With r2SCAN+rVV10, we obtain for a hydrogen dopant on an oxygen site in zircon-type ZrSiO4 (1/24 substitution) a total magnetic moment per cell of 1 Bohr magnetons and a maximum site-projected spin moment of 0.213 Bohr magnetons. Calculations on a nickel dopant on a copper site in Cu2TlAlSe4 in I-42m (1/8 substitution) with LDA (remark: doubtful: the moment doesn't fit the electron count, so bands are partly filled on this k-mesh) yield a total magnetic moment per cell of 1.288 Bohr magnetons and a maximum site-projected spin moment of 0.878 Bohr magnetons. With HSE06, we obtain for a neutral hafnium monovacancy in strontium hafnium oxide (SrHfO3) in R-3c (cell size N_atoms = 30) a total magnetic moment per cell of 4 Bohr magnetons. Calculations on a neutral Cu interstitial in BaSr2CrF8 in P-1 (36-atom cell) with LDA+U yield a total magnetic moment per cell of 11 Bohr magnetons and a maximum site-projected spin moment of 3.780 Bohr magnetons.